First-principles data

formula	space group	theory	electron effective mass [m0]
Ba2AtBr3	P-4m2	r2SCAN+rVV10	0.42
Cs3Ce2US6	C2/m	r2SCAN+rVV10	0.56
Ra3Te2Se	P-3m1	r2SCAN+rVV10	0.41
Ag2UBr6	R-3	r2SCAN+U	14.00
cesium sodium indium chloride (Cs2NaInCl6)	Fm-3m	r2SCAN+rVV10	0.48
FrEuW2O8	C2/c	r2SCAN+U	12.00
Na2NiMnO4	P2/m	r2SCAN+U	1.50
Y2MgPtO6	P2_1/c	r2SCAN meta-GGA	2.80
Mg2CdZnSe4	I-42m	r2SCAN+rVV10	0.18
YVS4	P-1	r2SCAN+rVV10	2.40
Ca2MgBi2	Ibam	r2SCAN+rVV10	0.56
weberite-type Gd3NbO7	C222_1	r2SCAN meta-GGA	1.50
C20H15OPS2	P-1	r2SCAN+rVV10	4.50
lithium peroxide (Li2O2)	P4_2/mnm	r2SCAN meta-GGA	1.30
YbNi2F8	C2	r2SCAN+U	39.00
C8H12MgN2O8	P2_1/c	r2SCAN+rVV10	4.90
PdPTe	Pbcn	r2SCAN+rVV10	0.72
KNaAuBi	P2_1/m	r2SCAN+rVV10	0.28
Ba2AgOsO6	I4/m	r2SCAN meta-GGA	3.60
AgZnF3	Cmcm	r2SCAN meta-GGA	0.49
C17H13AgClN3O4S	P-1	r2SCAN+rVV10	1.40
Cs2Zn3O4	Ibam	r2SCAN meta-GGA	0.38
strontium phosphide (Sr3P2)	P-3m1	r2SCAN+rVV10	0.51
NaCu2F6	C2/m	r2SCAN meta-GGA	9.90